First-principles data

Within hybrid DFT (HSE06), a hydrogen interstitial defect neighboring a calcium-for-yttrium substitution (H_i–Ca_Y) in cubic yttrium(III) oxide (charge -1, spin 1/2, on the Y site with 6 O at a mean 2.28 Å, about C1 symmetry, nucleus: H with 1 O at 2.09 Å and 4 Y at 2.32 to 2.58 Å, part of the defect and with the most spin) (remark: this charge is never the stable one) is found to have an isotropic ¹H HFCC a_iso of 1047 MHz, an electron–nuclear dipolar coupling A_dip of ¹H (A∥ = A_iso + 2A_dip) of -1.72 MHz, a Voronoi spin population of the atom of 0.579 electrons and a s-orbital spin population in the atom's PAW sphere of 0.279 electrons.
Within DD-PBE0 on HSE06 geometries, a hydrogen interstitial defect neighboring a tungsten-for-hafnium substitution (H_i–W_Hf) in HZO (space group Pc) (polar orthorhombic phase, Hf and Zr in alternate (001) planes, charge -1, spin 1, about C1 symmetry, nucleus: H with 1 W at 1.70 Å and 1 Zr at 2.03 Å, part of the defect, 1.7 Å from the atom with the most spin) is found to have an isotropic ¹H HFCC a_iso of -33.6 MHz, an electron–nuclear dipolar coupling A_dip of ¹H (A∥ = A_iso + 2A_dip) of 9.97 MHz and a Voronoi spin population of the atom of 0.075 electrons.